GaNaH4 [No. 216] was studied in r2SCAN, where its crystal density equals 1.974 g cm⁻³, its average nearest-neighbor distance equals 1.782 angstrom, its lattice constant a equals 6.879 angstrom and its ⟨d⟩ from the Na site to its 12 NNs equals 2.839 angstrom.